We ran r²SCAN shifted to the HSE06 gap on α-zirconium sulphate and found that its refractive index at 589 nm (along a) is 1.82, its refractive index at 589 nm (along b) is 1.81 and its refractive index at 589 nm (along c) is 1.79.

We ran r²SCAN shifted to the HSE06 gap on CaAl₂P₂ (P6₃/mmc) and found that its refractive index at 589 nm (across c) is 3.26 and its refractive index at 589 nm (along c) is 3.55.